Computed values

We ran r²SCAN on MoPtNi₂ (I-4m2) and found that its calculated band gap is 0.00 eV. When BaI2O6 (C2/c) is calculated with sX-LDA, the calculated band gap is 4.83 eV.